Calculated properties

formula  symmetry  functional  result
GaNiZr2  P4/mmm  MACE-MPA-0 (machine-learned potential)  elastic stiffness coefficient c44 35.84 GPa; isotropic Poisson ratio (VRH) 0.378; v_L (polycrystal) 4.492 km/s; shear sound speed (polycrystalline) 1.988 km/s; Debye temperature Θ_D from the average sound velocity 256.2 K
BeMg3S2Se2  R3m  PET-OMAD-S (machine-learned potential)  elastic stiffness coefficient c44 12.27 GPa; isotropic Poisson ratio (VRH) 0.362; v_L (polycrystal) 5.219 km/s; shear sound speed (polycrystalline) 2.429 km/s; Debye temperature Θ_D from the average sound velocity 290.7 K
InCo3Mn2  P-3m1  MACE-MPA-0 (machine-learned potential)  elastic stiffness coefficient c44 69.70 GPa; isotropic Poisson ratio (VRH) 0.287; v_L (polycrystal) 5.482 km/s; shear sound speed (polycrystalline) 2.998 km/s; Debye temperature Θ_D from the average sound velocity 423.1 K
AlAg6Ni  P4/mmm  EAM (force field)  elastic stiffness coefficient c44 51.39 GPa; isotropic Poisson ratio (VRH) 0.351